Calculated properties

1. CaGe2O5 (Pbam), C substituting for O (site 3 of 4), 1 in 20: SevenNet-l3i5 (machine-learned potential) energy of substitution 6.67 eV
2. In$_2$AlPSb$_2$ (Cm), substitutional Mg on the Al site (next to 2 P and 2 Sb), site fraction 1/6: r2SCAN meta-GGA energy of substitution -0.16 eV
3. Zr$_2$Al$_2$Si$_2$C$_5$ (R$\bar{3}$m), substitutional B on the C site (4-fold site), site fraction 1/15: MS-PBEl energy of substitution 1.67 eV
4. MgCdIn$_4$O$_8$ (C2/m), substitutional Ge on the In site (6-fold site), site fraction 1/8: MACE-MPA-0 (machine-learned potential) energy of substitution 0.29 eV
5. Ba$_3$Au$_4$Al$_4$ (I$\bar{4}$2m), substitutional Sr on the Ba site, site fraction 1/9: PET-OMat-S (machine-learned potential) energy of substitution -0.14 eV
6. ZrAuAl2 (P4/mmm), Pt substituting for Au, 1 in 8: r2SCAN+SOC (remark: doubtful: it includes the strain energy of another functional's geometry) energy of substitution -0.88 eV
7. VCr$_2$AlB$_4$ (Pmmm), substitutional Zr on the vanadium site, site fraction 1/4: HSE06 hybrid DFT energy of substitution 1.18 eV
8. Ti$_{10}$Si$_7$ (P$\bar{3}$1m), substitutional Al on the Si site (12-fold site), site fraction 1/14: PET-MAD-S 1.6 (machine-learned potential) energy of substitution 1.18 eV